Computed values

SiF2I* dissociation to SiF2* + I* on Si-terminated PtSi(011) (cell axes ordered b < a < c)
functional: optB88-vdW//rev-vdW-DF2
remark: the same calculation in rev-vdW-DF2 missed its lab check
activation barrier from the adsorbed reactant: 0.12 eV

monoclinic HfO2 (P21/c), Cr on Hf's site, net spin 1 μB at charge +1 and 2 μB at charge 0
functional: DD-r2SCAN
transition level above valence band (+1/0): 0.89 eV
transition level below conduction band (+1/0): 5.69 eV

CO on am-SiO2 with a surface OH concentration of 4.1×10¹⁴ cm⁻², undissociated, 0.69 molecules/nm²
functional: r2SCAN+rVV10
remark: one small patch, and a learned potential made the glass; the surface is metastable, as it has a lower form
shortest nonbonded distance from adsorbate C to surface H: 2.10 Å
largest change in C-O bond length on adsorption: -0.003 Å

Nd-doped layered hexagonal GaN (8.33% of cation sites, layers held flat), zero external stress, random alloy modelled by one Ga44Nd4N48 SQS
functional: GGA-PBEsol
remark: not checked against measurements
energy relative to the wurtzite phase: 403.6 meV per formula unit

one F atom replacing one O atom in amorphous In-Ga-Zn oxide (In:Ga:Zn atomic ratio 2:1:3), at an O site with original Zn–O bonds of 1.98 and 2.08 Å and In–O bonds of 2.17 and 2.22 Å
functional: DD-PBE0
remark: a learned potential made the glass; not checked against measurements; one site in one model
transition level below conduction band (+1/-1): -0.86 eV

gas-phase formation of SiCl(CH3)3 and CH4 from Si(CH3)4 and HCl by protonolysis
functional: r2SCAN-D4//ωB97X-D3(BJ)
reaction enthalpy at 298 K: -117.5 kJ/mol

PSG with a 1:8 P:Si atomic ratio (modeled as Si32P4O74), reaction P-O + HF → P-F + H-O of one molecule with one P-O bond, at one 1.58 Å bond between the attacked P (bonded to 4 O) and the leaving O (bonded to 1 P and 1 Si, bond angle 137°), selected for its low transition state
functional: r2SCAN on r2SCAN+rVV10 geometries
remark: not checked against measurements; the glass is a bond-switching model
energy of the molecule beside the bond before it reacts (relative to the free gas and the empty glass): -0.65 eV

NiSi (nickel monosilicide) (Pnma), P atom occupying a Ni lattice site
functional: RPBE + defect scattering theory
remark: not checked against measurements
residual resistivity in the dilute limit (averaged over directions): 30.9 μΩ cm per at.%

SiH4 adsorbate on the clean (0001) surface of cobalt, coverage 1.19 per nm², reacted: split into SiH3 (on Co) and H (on Co), 1 Si-H bond opened
functional: r2SCAN+rVV10
nonlocal dispersion term of the adsorption energy: -0.30 eV

P substituting for Al at the coincidence interface of NiAl(110) with O-terminated α-quartz SiO2(0001), one solute atom per 1.74 nm², matched at 15:8 surface cells, rotated by 30°, SiO2 strained by 2.9% and 0.8%
functional: r²SCAN
remark: not checked against measurements; an idealized interface, with no sites tried inside the SiO2; the partner has distorted
segregation energy from a substitutional site in bulk NiAl (negative if bound) (most stable site): -1.46 eV

two-atom system of uncharged Mn and Cd in free space, lowest state identified, spin-unrestricted SCF
functional: scalar-relativistic r2SCAN
net number of unpaired spins (2.4 Å apart): 5
net number of unpaired spins (2.6 Å apart): 5
net number of unpaired spins (2.8 Å apart): 5
net number of unpaired spins (3 Å apart): 5

amorphous In-Ga-Zn oxide (In:Ga:Zn = 5:1:3), In atom (with a share of the trapped electrons; neighbours O at 2.17, 2.23, 2.24 and 2.25 Å; nearest metal Zn at 2.64 Å; 3.34 Å from the defect) at interstitial H (charge -1; as a hydroxyl; nearest metals Zn at 2.4 Å, Zn at 2.5 Å, In at 2.5 Å, In at 2.9 Å and In at 3.3 Å)
functional: HSE06 on r2SCAN geometries
remark: such values missed their lab check, which had only other elements; a learned potential made the glass; it may ionize in a larger cell; metals trap two of the electrons, and in HSE06 such forms are almost never as stable as charge +1; includes a lasting rearrangement of the glass
quadrupole coupling C_Q of ¹¹⁵In: 160 MHz
field-gradient asymmetry η: 0.63

bare W(110), reaction Hf(NEtMe)4 → C12H31HfN4* + H* (by C-H scission; Hf(NEtMe)4 = tetrakis(ethylmethylamido)hafnium) at a full inhibitor layer of bis(dimethylamino)dimethylsilane (bound by SiMe2(NMe2)2 → SiC4H12N* + C2H6N*; 1.3 per nm²), 1.48 nm² cell, gas at 10 Pa
functional: transition-state theory on rev-vdW-DF2//r2SCAN+rVV10
remark: not checked against measurements; a product has no bond to the surface, and might desorb; an unconfirmed saddle; with estimated vibrations
log10 of the reverse rate constant in s⁻¹ (250 °C): 4.6

bare Rh(111), Cl atom (bonded to B, and to Rh of the surface; one of 3 alike) of intact adsorbed BCl3, coverage 1.01 per nm²
functional: r2SCAN ΔSCF on r2SCAN+rVV10 geometries
remark: its lab check passed, but had no case like this; at best metastable, as a reacted form is lower
core-level Cl 2p3/2 binding energy (from the Fermi level, calibrated to one measured line): 199.04 eV

4H-silicon carbide (P63mc), vacancy–H complex (V_C–H_i), 4H polytype, charge 0, spin 1/2, on the quasi-cubic site of C, about Cs symmetry, nucleus: C with 4 Si at 1.88 to 1.90 Å, 1.9 Å from the atom with the most spin
functional: HSE
principal ¹³C hyperfine value (smallest in size): 25.8 MHz
principal ¹³C hyperfine value (middle in size): 26.8 MHz
principal ¹³C hyperfine value (largest in size): 39.3 MHz
core-polarization part of the isotropic ¹³C hyperfine coupling: -3.62 MHz

Mg-doped polar orthorhombic Hf0.5Zr0.5O2 (Pca2₁) with Mg on 3.12% of cation sites and charge-compensating vacancies on 1.56% of O sites, film orientation (111), biaxial strain -2%, alloy model: one Zr16Hf15MgO63 SQS, domain state: single, tensor axes: 1 = long axis, 3 = P direction from the fluorite reference
functional: r2SCAN+rVV10
remark: not checked against measurements
elastic constant C11: 421 GPa
elastic constant C22: 407 GPa
elastic constant C33: 394 GPa
elastic constant C23: 138 GPa
elastic constant C13: 136 GPa
elastic constant C12: 174 GPa

ferroelectric LiNbO3 (R3c), B on O's site
functional: r2SCAN with HSE06 band edges
remark: the host's gap is unsure
transition level above valence band (-1/-3): 4.50 eV
transition level below conduction band (-1/-3): 0.53 eV

dissociative electron ionisation of an isolated ZnFCl molecule giving neutral ZnCl, F⁺ and 2 outgoing electrons
functional: CCSD(T)//ωB97X-D3(BJ)
remark: not checked against measurements
thermochemical threshold energy at 0 K: 22.61 eV

reaction [Zn(HO2)(H2O)5]⁺ + HO2⁻ ⇌ [Zn(HO2)2(H2O)3] + 2 H2O in aqueous solution, ligand, in any protonation state: peroxide
functional: r2SCAN-D4/SMD//B3LYP-D4 with no outer waters
remark: the same calculation in ωB97M-V/SMD missed its lab check; the method's mean absolute error on like measurements is 8.8 log units
log10 of the binding constant at 25 °C: 10.3

gas-phase InO(OH) fragmenting into In(OH) and atomic oxygen
functional: CCSD(T)//ωB97X-D3(BJ)
remark: not checked against measurements
bond dissociation energy at 0 K: 2.39 eV

additional beryllium atom in the amorphous SiO2 matrix, EF = Eg/2 above the VBM
functional: PBEsol on r2SCAN geometries
remark: not checked against measurements; a learned potential made the glass; no lower charge was tried
most stable charge state: 0.00 e

CCO(ads) → C2(ads) + O(ads) on Ru(0001) at an O precoverage of 13.8 nm⁻², slab cell with a surface area of 1.02 nm²
functional: harmonic transition-state theory on r2SCAN+rVV10//rev-vdW-DF2
remark: the same calculation in rev-vdW-DF2 missed its lab check on clean surfaces' barriers
log10 of the forward rate constant in s⁻¹ (200 °C): -35.1
log10 of the forward rate constant in s⁻¹ (300 °C): -26.9
log10 of the forward rate constant in s⁻¹ (400 °C): -21.1
log10 of the backward rate constant in s⁻¹ (300 °C, per site at unit coverages): 4.6

amorphous-state GaF3, reaction Ga(CH3)2* + F* + CH4(g) → Ga(CH3)3* + HF(g) at a top Ga atom (originally bonded to 5 F), 1.39 nm² slab cell
functional: r2SCAN+rVV10
remark: not checked against measurements; a state may be metastable; one site of one small amorphous model
reaction energy of the ligand's uptake: 1.79 eV

freestanding ZrO2 membrane with (100) faces and 6 cation layers, derived from the antipolar orthorhombic Pbca polymorph, Miller indices referred to a 10.1 × 5.3 × 5.1 Å cell, clean surface
functional: HSE06 on r2SCAN+rVV10 geometries
remark: not checked against measurements
surface energy (mean of both faces): 1.8 J/m2
energy relative to the bulk monoclinic (P21/c) phase: 542.8 meV per cation
energy of the crystal that it was cut from relative to the bulk monoclinic (P21/c) phase: 55.1 meV per cation
magnitude of the difference between its faces' vacuum levels: 0.00 eV